Calculated properties

GaAlN2 (R3m), +3% biaxial strain in the (0001) plane; LDA; electron effective mass m*: 0.22 m0
ScGa$_{2}$AlN$_{4}$ (#111); PBEsol; electron effective mass m*: 0.26 m0
Mg$_{2}$Cd$_{3}$SeTe$_{4}$ (#8), uniaxial [010] strain of -1.5%; PBE; electron effective mass m*: 0.11 m0
open-framework Si (Si24) (#63); PBEsol; electron effective mass m*: 0.30 m0 [observed: Si (phase not stated): electron mass 0.19 m_e (smallest effective mass)]
ordered Na$_{0.75}$Li$_{0.25}$S (#164); LDA; electron effective mass m*: 0.63 m0
CsGeBr3 (R3m), on the lattice of CsGeCl3; r2SCAN; electron effective mass m*: 0.08 m0
elpasolite Cs$_{2}$NaInCl$_{6}$, +1.6% (001) biaxial strain; optB88-vdW; electron effective mass m*: 0.45 m0
LiAgCSe$_{3}$ (#9); revPBE; electron effective mass m*: 1.57 m0
In$_{2}$GaAl$_{2}$P$_{5}$ (#8), -2% (001) biaxial strain; PBE; electron effective mass m*: 0.36 m0
Ti$_{2}$N$_{2}$O (#36); PBE; electron effective mass m*: 0.95 m0
BaSrTi$_{2}$O$_{6}$ (#160), -2% (0001) biaxial strain; PBE+U; electron effective mass m*: 0.70 m0
RbAlO$_{2}$ (#227), +3% (110) biaxial strain; LDA; electron effective mass m*: 0.37 m0
LiInO$_{2}$ (#141), +3% (001) biaxial strain; WC; electron effective mass m*: 0.31 m0
Cu$_{2}$InScO$_{4}$ (#10); r2SCAN; electron effective mass m*: 0.64 m0
K$_{2}$ZrO$_{3}$ (#62), sheared by +2.25% between the [001] and [010] axes; LDA; electron effective mass m*: 0.52 m0
ordered Sn$_{0.25}$Ge$_{0.75}$O (#6); LDA; electron effective mass m*: 0.61 m0
ordered AlP$_{0.5}$Sb$_{0.5}$ (#160), uniaxial [0001] strain of -1%; GLLB-SC (remark: doubtful); electron effective mass m*: 0.19 m0
ScInTe$_{3}$ (#156); PBE+D3(BJ) (remark: doubtful: the gap is so narrow that the bands may be inverted); electron effective mass m*: 0.44 m0
MgZnGe2O6 (R3), +2.4% uniaxial strain along [11-20]; LDA; electron effective mass m*: 0.27 m0
AlB$_{3}$N$_{4}$ (#44), at a pressure of 4.5 GPa; GLLB-SC; electron effective mass m*: 0.65 m0
ordered GaSe$_{0.5}$S$_{0.5}$ (#187); PBE+D3(BJ); electron effective mass m*: 0.16 m0
HfZr3O8 (R-3m); LDA; electron effective mass m*: 0.83 m0
BaSrMoWO$_{8}$ (#82); r2SCAN; electron effective mass m*: 2.42 m0
Bi$_{2}$Te$_{2}$Se, 2D sheet; PBE+D3(BJ); electron effective mass m*: 0.10 m0
CdZn$_{5}$S$_{6}$ (#156), at a pressure of 1 GPa; GLLB-SC; electron effective mass m*: 0.21 m0
KScO$_{2}$ (#141); LDA; electron effective mass m*: 0.79 m0
marcasite-type RuP2 (Pnnm), +3% uniaxial strain along [100]; TPSS; electron effective mass m*: 0.60 m0
ZrTi3O8 (Cm), at 5 GPa; r2SCAN (remark: doubtful); electron effective mass m*: 2.12 m0
ordered InCl$_{0.5}$Br$_{0.5}$, 2D sheet, +3% equibiaxial in-plane strain; GLLB-SC; electron effective mass m*: 0.37 m0
KMgLuH6 (P3m1); r2SCAN; electron effective mass m*: 0.50 m0
CdSSe$_{4}$ (#31), uniaxial [100] strain of -1.6%; PBE+D3(BJ) (remark: doubtful); electron effective mass m*: 0.85 m0
Ge9Si (I-4m2); r²SCAN+rVV10 (remark: doubtful); electron effective mass m*: 0.13 m0